Calculated properties

According to r2SCAN, chalcopyrite zinc germanium diarsenide (space group I-42d) has a compression modulus of 70 GPa.